DFT results

When NiPtF6 [R-3] (-0.75% biaxial strain in the (10-10) plane) is calculated with PBEsol+DMFT, the largest long-lived d-shell local moment in the paramagnetic state is 1.915 Bohr magnetons and the highest instantaneous on-site magnetic moment of the d electrons is 1.940 Bohr magnetons. When InMn [P6/mmm, #191] is calculated with PBEsol+DMFT, the largest long-lived d-shell local moment in the paramagnetic state is 3.433 Bohr magnetons and the highest instantaneous on-site magnetic moment of the d electrons is 3.598 Bohr magnetons. We ran PBEsol+DMFT on Hf3NbC2N2 [P-6m2] and found that its largest long-lived d-shell local moment in the paramagnetic state is 0.032 Bohr magnetons, its highest instantaneous on-site magnetic moment of the d electrons is 1.588 Bohr magnetons and its ratio of the quasiparticle effective mass to the band mass is 1.023. We ran PBEsol+DMFT on Co$_6$ZrHfSc$_4$ [I4/mmm, #139] and found that its largest long-lived d-shell local moment in the paramagnetic state is 0.362 Bohr magnetons, its highest instantaneous on-site magnetic moment of the d electrons is 1.457 Bohr magnetons and its ratio of the quasiparticle effective mass to the band mass is 1.653.